Computed values

compound & space group & case & functional & remark & result \\
\hline
Sr24V15SbO64 & R3m & - & r²SCAN & - & formation energy per atom -3.07 eV per atom \\
Gd3Sb5O12 & I-43m & - & r²SCAN & - & D_calc 6.55 g cm⁻³; energy relative to competing phases -43 meV atom⁻¹; cohesive energy per atom 5.31 eV per atom \\
Ca4MnF10 & I4/m & - & r²SCAN+U & - & D_calc 3.44 g cm⁻³; energy relative to competing phases 13 meV atom⁻¹ \\
HfTiRe(001) surface & P4/nmm & slab: large & r²SCAN & - & energy of fluorine adsorption with the regularized-restored SCAN (r²SCAN) functional -2.665 eV \\
Ag2BeSnTe4 & I-4 & - & r²SCAN+rVV10 & - & D_calc 5.93 g cm⁻³; energy relative to competing phases 21 meV atom⁻¹; cohesive energy per atom 3.15 eV per atom \\
LaNiB3O7 & Cmme & - & r²SCAN+U & - & largest atomic magnetic moment 1.68 μB; saturation magnetization 0.00 T; FM stabilisation energy against the most favourable competing order -5 meV per magnetic atom \\
SrLa2Sc2O7 & I4/mmm & - & HSE & - & formation energy per atom -3.48 eV per atom \\
In4As3P & Pmm2 & Cd on In's site & a hydrogen-like model (on r²SCAN+rVV10's band mass) & a hydrogen-like estimate & defect acceptor level above the valence band edge 0.02 eV; deepest defect transition level, from the nearer of the VBM and CBM 0.02 eV \\
YInSe3 & R3m & - & r²SCAN+rVV10 & - & D_calc 5.11 g cm⁻³; energy relative to competing phases 25 meV atom⁻¹; cohesive energy per atom 4.42 eV per atom \\
AgAlSeS & Cc & - & r²SCAN+rVV10 & - & total magnetic moment per atom 0.00 μB per atom \\
Hf3BN2 & Immm & - & DFT-LDA & - & formation energy per atom -1.66 eV per atom \\
CuCdAlTe3 & Cm & - & r²SCAN+rVV10 & no self-trapped carrier was found & EST (hole) 0.00 eV \\
β-Zn2V2O7 & C2/m & - & HSE & - & computed min. direct gap 3.78 eV \\
Pd7Se4(001) surface & P2_12_12 & - & r²SCAN & - & workfunction 5.10 eV \\
K2B4O5(OH)4·H2O(011) surface & P-1 & - & r²SCAN & - & ionization potential 6.00 eV \\
SrCrF4 & I4/mcm & - & r²SCAN+U & the magnetic order is undecided & total magnetic moment per atom 0.67 μB per atom \\